{"formula": "monoclinic HfO₂", "case": "N_{O}-Cuᵢ, charge +1, spin 1/2, on the O site with 3 Hf at a mean 2.08 Å, about C1 symmetry, nucleus: O with 1 Cu at 1.95 Å and 3 Hf at 2.15 to 2.19 Å, 1.95 Å from the atom with the most spin, mean of 2 alike", "xc": "r²SCAN on HSE06 geometries", "remark": "in a test radical the isotropic part was over 25% off the all-electron value", "¹⁷O Fermi contact term [MHz]": -52.3, "¹⁷O anisotropic hfi parameter (A∥ − a)/2 [MHz]": -19.0}